Formula & Case & Method & Remark & Enthalpy minus the summed enthalpies of the isolated reactants, all at 298 K [kJ/mol] \\
\hline
the reactant complex of the gas-phase abstraction AlH(CH3)2 + OH → Al(CH3)2 + H2O & doublet & PW6B95-D3(BJ)//ωB97X-D3(BJ) & not checked against measurements & -222.5 \\
the reactant complex of the gas-phase insertion TaI5 + SiF2 → Ta(SiF2I)I4 & singlet & r2SCAN-D4//ωB97X-D3(BJ) & not checked against measurements & -39.5 \\